DFT results

* MoIrNi [No. 11], -1% biaxial strain in the (001) plane: DFT-r2SCAN V/N 13.3 Å³ per atom
* Mg4RhPd2Ag [No. 166]: PET-OMat-S (machine-learned potential) V/N 16.4 Å³ per atom
* PbS [P63mc], -1% biaxial strain in the (0001) plane: GLLB-SC CBM effective mass 0.24 m₀; vs experiment: unstrained PbS (halite, Fm-3m): electron mass = 0.16 m_e (density-of-states)
* C6H14Fe2N4O4Te2 [No. 2]: PET-OMat-S+D3(BJ) (machine-learned potential) V/N 12.0 Å³ per atom
* TaNi2Mo8 [No. 12]: SevenNet-l3i5 (machine-learned potential) (remark: without LO-TO splitting) highest Γ-point phonon frequency 214 1/cm
* IrCo3Ag [No. 160]: MACE-MPA-0 (machine-learned potential) enthalpy of formation 0.22 eV atom⁻¹
* InF3 [No. 167]: WC hole effective mass (harmonic mean over directions) 3.016 m₀
* B2 NiMn [Pm-3m], +2% uniaxial strain along [001], other dimensions held: WC net magnetic moment μ 2.15 μB/atom
* Zr4RuCo [No. 97]: PET-OMat-S (machine-learned potential) incompressibility 118 GPa
* WFe3 [No. 123]: MACE-MPA-0 (machine-learned potential) enthalpy of formation 0.07 eV atom⁻¹
* La2GaAl2Sb [No. 187]: DFT-HSE06 (remark: doubtful: it includes the strain energy of another functional's geometry) enthalpy of formation -0.75 eV atom⁻¹
* PdCo3Au3In5 [No. 156]: DFT (LDA) enthalpy of formation 0.01 eV atom⁻¹
* TiNb2MoS8 [Imm2], at 1.5 GPa: r2SCAN+D3(BJ) distance from niobium to the furthest atom in its first coordination sphere 2.459 Å, volume strain εV -3.091 %
* Zr3Ga4 [Immm], -0.5% biaxial strain in the (001) plane: MACE-MPA-0 (machine-learned potential) E_strained − E_unstrained 0.689 meV per atom, half-trace of the in-plane stress tensor (compression negative) -1.183 GPa
* Sr4CaZn [No. 123]: HSEsol theoretical bandgap 0.00 eV
* Nb3Cu [No. 223]: DFT-PBEsol lowest ω_opt(Γ) (< 0 if imaginary) 97.86 1/cm